DFT results

Compound, Symmetry, Case, Functional, Result, experiment
LaCsCl3, Pm-3m, -, r2SCAN meta-GGA, mass density 3.49 g/cm^3; decomposition energy ΔE_d (compound minus competing phases) 155 meV per atom; energy of cohesion 3.98 eV atom⁻¹; density of states at the Fermi level 0.63 per eV per atom, -
PbCO3, R3m, "gap: own, wavelength: 589, thickness: 500", r2SCAN+rVV10 with independent particles and r2SCAN+rVV10's gap, high-frequency dielectric constant ε_∞ in the independent-particle approximation 4.35, -
Ag2KBS3, P2/c, "gap: HSE06, wavelength: 589, thickness: 500", r2SCAN+rVV10, calculated Kane parameter E_p for the transition across the lowest direct bandgap 0.00 eV, -
PaCsOCl4, P4/mcc, treated as non-magnetic, r2SCAN meta-GGA, modulus of rigidity (G) 9.7 GPa; Young's modulus (Y) 24.7 GPa, -
InIr3S5, Pmn21, -, r2SCAN meta-GGA, modulus of rigidity (G) 81 GPa; Young's modulus (Y) 203 GPa, -
PdCl2, Cccm, -, HSE06 hybrid DFT, calculated electronic band gap 0.87 eV, -
CoTlLiS2, Cccm, -, r2SCAN meta-GGA, calculated electronic band gap 0.87 eV, -
CrBiBa4O4, C2/c, -, "the learned potential PET-OMATPES, at its own relaxed structure and not DFT's", V_0 (MLIP-relaxed structure) 25.64 Å^3/atom; formation energy from a machine learning potential at its own optimized geometries -2.254 eV atom⁻¹; MLIP energy above competing phases (MLIP-relaxed structures) 137 meV per atom, -
Ba(NH2)2, I4mm, -, r2SCAN meta-GGA, cell volume per atom 11.5 Å^3/atom, -
TiRbO2F, Pmm2, -, r2SCAN meta-GGA, calculated direct band gap 3.81 eV, -
AlCu2BS4, I-42m, -, HSE06 hybrid DFT, magnetization M 0.00 μB/atom, -
MoO2, Pbcn, -, r2SCAN+U, ΔH_f -2.00 eV atom⁻¹, MoO2 (P21/c): formation enthalpy = -588 kJ/mol (298 K)